Computed values

DFT-r2SCAN gives a C interstitial in zinc blende InP (F-43m, #216) (neutral charge state, spin magnetic moment 2 μ_B) (remark: rough, as an atom is too loosely held to be harmonic) an on-site IFC of C (softest axis) of 1.9 eV/Å², a C self-force constant in the principal direction of intermediate stiffness of 14.9 eV/Å² and an on-site force constant of C along the stiffest direction of 29.3 eV/Å².